Computed values

NbS4 in C2/c
functional: r²SCAN with spin–orbit coupling
remark: The undoped crystal's own electrons and holes change the coefficient by 10 μV/K or more up to 10¹⁸ per cm³ at 900 K, and the second set's often at heavier doping and lower temperature too. Those values hang on the gap, and on giving electrons and holes the same relaxation time. r2SCAN usually makes a gap too narrow
Seebeck coefficient along the maximum-conductivity direction at zero doping and T = 600 K: 794 μV/K
Seebeck coefficient along the maximum-conductivity direction at zero doping and T = 900 K: 560 μV/K
S (undoped, second-best conducting axis, 600 K): -1036 μV/K
S (undoped, second-best conducting axis, 900 K): -746 μV/K
Seebeck coeff. (intrinsic, 3rd most conductive direction, 600 K): 116 μV/K
Seebeck coeff. (intrinsic, 3rd most conductive direction, 900 K): -101 μV/K

HfB12 in Fm-3m
functional: r²SCAN
critical temperature Tc (Coulomb pseudopotential μ* = 0.10): 7.8 K
critical temperature Tc (Coulomb pseudopotential μ* = 0.16): 5.1 K

TiZr4Pb5O15 in Cm
functional: r²SCAN
remark: signs depend on the cell's orientation
ionic contribution to the Pockels coefficient r11: 9.05 pm/V
ionic contribution to the Pockels coefficient r53: 6.37 pm/V
ionic contribution to the Pockels coefficient r33: -6.64 pm/V
ionic contribution to the Pockels coefficient r42: -4.93 pm/V
ionic contribution to the Pockels coefficient r23: -4.63 pm/V
ionic contribution to the Pockels coefficient r31: 2.91 pm/V

VBaF6 in P-1
functional: r²SCAN+U and HSE06
wavenumber ν̃ of the most intense IR line: 591 1/cm
IIR of the strongest band: 824 km/mol
total IR intensity: 2971 km/mol
wavenumber of the highest-lying longitudinal polar phonon: 716 1/cm

ZrBa3F10 in Cmcm
functional: r²SCAN
electron Fröhlich parameter αe: 21.6
mean polar LO phonon energy: 39 meV

BeZn3S4 in P-43m
functional: r²SCAN
heat capacity per unit mass at constant volume and 298 K: 0.517 kJ/(kg K)

Ba4TeSeI2 in P2/m
functional: r²SCAN+rVV10
avg. on-site spring constant k of Ba: 59 N/m
avg. on-site spring constant k of Te: 78 N/m
avg. on-site spring constant k of Se: 63 N/m
avg. on-site spring constant k of I: 47 N/m

Al2BiSb in I-42d
functional: r²SCAN
binding energy Eb of the Frohlich hole polaron: 4 meV
electron polaron binding energy (Fröhlich model): 2 meV